- BaRh2In2 (C2/m): DFT-r2SCAN (remark: metallic, and in good metals electrons carry most of the heat) bulk-to-shear modulus ratio 2.31, longitudinal wave velocity 3.46 km/s, speed of sound (transverse waves) 1.81 km/s, Debye sound velocity vD 2.03 km/s, θ_Debye 208 K, minimum phonon thermal conductivity 0.47 W m⁻¹ K⁻¹
- La3RuSi3 (C2/m): DFT-r2SCAN electric field gradient Vzz at Ru -3.59 ×10²¹ V/m², ηQ(Ru) 0.63, Ru quadrupolar coupling constant CQ (absolute value) 39.9 MHz, highest zero-field quadrupole resonance frequency of the Ru nuclei 11.2 MHz